Computed values

Compound & Space group & Case & Method & First inflection point of the N K-edge with a full core hole [eV] & Photon energy of the first N K-edge NEXAFS peak (FCH) [eV] & X-ray absorption cross section at the first maximum of the nitrogen K edge in the full-core-hole approximation [Mb] & Energy of the strongest N K-edge peak (full core hole) [eV] \\
\hline
orthorhombic NBrO$_3$ & P2$_1$2$_1$2$_1$ & element: N, hole: whole & r²SCAN, with a whole hole & 404.2 & 404.6 & 6.023 & 404.6 \\
triclinic MgAl$_{14}$O$_{18}$(NO$_3$)$_2$(OH)$_6$ & P$\bar{1}$ & element: N, hole: whole & r²SCAN, with a whole hole & 404.4 & 404.8 & 5.875 & 404.8 \\
hexagonal Cr$_9$C$_7$N$_2$ & P$\bar{6}$m2 & element: N, hole: whole & r²SCAN, with a whole hole & 398.3 & 398.8 & 2.871 & 398.8 \\